Simulation summary

| Compound | Symmetry | Case | Method | Remark | Result |
|---|---|---|---|---|---|
| TaIrSi | Pnma, No. 62 | hafnium at the tantalum position, 1 in 8 | PET-MAD-S 1.6 (machine-learned potential) | - | substitution energy -0.9 eV |
| TaRh2 | Pnma | - | PBEsol | doubtful: it relaxed to a cell whose proportions differ from the given one's by over 8% | calculated band gap Eg 0.0 eV |
| NbW3SSe7 | Pm, No. 6 | - | GFN1-xTB (tight binding) | - | density of states within about 0.4 eV of the Fermi energy 0.520 states/eV per atom |
| Mo4SSe6Te | Pm, No. 6 | neutral molybdenum vacancy (site 4 of 4), 24-atom cell | r2SCAN0 | doubtful: the cell, or its vacuum, may be too small for this result | calculated width of the largest electronic gap close to EF 0.889 eV; calculated gap between the highest occupied and lowest unoccupied levels 0.889 eV |
| Au5Ag2 | C2/c, No. 15 | (001) facet, 3.7 Å film | r2SCAN | - | density of states within about 0.2 eV of the Fermi energy 0.343 states/eV per atom |
| Cs2K2HgSb2 | R-3m, No. 166 | (11-20) facet, 12.2 Å film | TM | - | EA 2.1 eV |
| Ag7Cu3 | Amm2, No. 38 | (010) facet, 4.0 Å film | PBEsol | - | density of states within about 0.2 eV of the Fermi energy 0.346 states/eV per atom |
| NiSnO3 | R3c | Cu substituting for Ni, 1 in 8 | r2SCAN | - | lattice parameter a 5.219 Å; c lattice constant 14.01 Å; average nearest-neighbor distance at the 6-coordinate dopant site 2.115 Å; ΔV/V (per-atom volumes) 0.169 % |